Simulation summary

We ran r2SCAN+rVV10 on one antimony atom on free-standing monolayer 1H-WS2 with a vacancy of one tungsten and three of its sulfur neighbours (cut from the upper face) (remark: not checked against measurements; leaving the opening costs more) and found that its Eb(top→bottom) through the sheet, referenced to the landing site is 1.43 eV and its Eb(bottom→top) through the sheet, referenced to the landing site is 1.29 eV.
We ran HISS on a silicon monovacancy adjacent to a silicon monovacancy in 4H-silicon carbide (Si_h–Si_k site pair, M(q = -2) = 6 μ_B, M(q = -3) = 5 μ_B, metastable state for q = -2 and for q = -3) (remark: the same atoms are lower as another defect; the pair isn't bound at some charges; this method missed its lab check) and found that its triple acceptor level (2-/3-) above Ev is 3.00 eV and its triple acceptor level (2-/3-) below Ec is 0.68 eV.
When cyclo[C(CHC)CCCHCH]* → CCHCHC(C)CHC* on Ir(111) is calculated with r2SCAN+rVV10//rev-vdW-DF2 (remark: the same calculation in rev-vdW-DF2 missed its lab check; the saddle has no imaginary mode on a rigid slab; DFT didn't follow the whole path), the reaction barrier measured from the adsorbed reactant is 0.16 eV.
We ran scalar-relativistic Hartree-Fock on a single gas-phase pair of neutral H and S atoms (zero of energy at infinitely separated atoms, lowest electronic state obtained) (remark: not checked against measurements) and found that its interatomic potential energy U(r) at r = 0.05 Å is 3333.0 eV, its interatomic potential energy U(r) at r = 0.07 Å is 2142.7 eV, its interatomic potential energy U(r) at r = 0.1 Å is 1288.1 eV, its interatomic potential energy U(r) at r = 0.125 Å is 910.3 eV, its interatomic potential energy U(r) at r = 0.15 Å is 673.2 eV and its interatomic potential energy U(r) at r = 0.2 Å is 406.7 eV.
When the reaction Ru(C6H6)(tmm)* → Ru(C6H6)* + tmm* on Ru(0001) (tmm: trimethylenemethane) is calculated with harmonic transition-state theory on RPBE//rev-vdW-DF2 (remark: the path may rise further; only an estimate, as no saddle converged; the reactant is unbound in this method, so this means little), the log10 of the forward rate coefficient in s⁻¹ at 200 °C is -12.6, the log10 of the forward rate coefficient in s⁻¹ at 300 °C is -8.3 and the log10 of the forward rate coefficient in s⁻¹ at 400 °C is -5.3.
When interstitial O at the coincidence interface of Si-terminated CoSi2(111) with β-Si3N4(0001) (ground-state interstitial site, one solute per 0.49 nm² of interface, 4:1 surface-cell match, rotation angle 0°, Si3N4 under -1.2% and -1.2% in-plane strain) is calculated with r2SCAN (remark: not checked against measurements; an idealized interface, with no sites tried inside the Si3N4), the ΔE_seg (bulk interstitial reference in CoSi2, negative = segregation favored) is -2.36 eV.
We ran r2SCAN+rVV10 on the etch step *ReO3 + *F → ReO3F(g) (the Re is an adatom, and takes F from the terrace) on Re(0001) with a terrace F density of 1.0 per nm² (periodic surface cell, 1.05 nm² in area) (remark: not checked against measurements; the product is barely a minimum) and found that its reverse activation energy from the adsorbed products is 0.02 eV.
When CH3CH2CH2CH3 adsorbed on Rh(111) is calculated with RPBE//rev-vdW-DF2 (remark: the same calculation in rev-vdW-DF2 missed its lab check), the adsorption energy ΔE_ads (exothermic negative) is 0.38 eV and the reaction energy of formation from gaseous CH4 and gaseous H2 is 2.77 eV.
When the gas-phase dissociative ionization e⁻ + GeCl4(NMe3) → GeCl3(NMe3)⁺ + Cl + 2 e⁻ is calculated with ωB97M-V//ωB97X-D3(BJ) (remark: not checked against measurements), the reaction threshold energy from thermochemistry at 0 K is 9.13 eV.
When MgCp2 adsorbed on TiN(111), with a full layer of O in the places of the next N (adsorbed without dissociation, 1.08/nm²) is calculated with r2SCAN+rVV10 (remark: an idealized termination), the q_ads (Bader, net) is 0.07 e and the ΔWF on adsorption is -0.32 eV.
When F interstitial defect in a low-density amorphous InGaZnO4 network (5.24 g cm⁻³) (site occupied as fluoride at defect charge -1, F bound 2.00 Å from Ga and 2.13 Å from In, electron chemical potential at the CBM, ½F2 reference state) is calculated with HSE06 (remark: a learned potential made the glass; not checked against measurements; one site in one model), the formation energy at charge -1 is -3.48 eV.
When the Bi⁺ + O dissociation channel of isolated BiO⁺ is calculated with ωB97M-V//ωB97X-D3(BJ) (remark: not checked against measurements; an atom's spin-orbit lowering may be too small), the energy of dissociation at 0 K is 2.50 eV.